DFT results

* ReMoS2Se2 [P3m1, trigonal]: PBE+D3(BJ) formation energy from the elements -0.55 eV/atom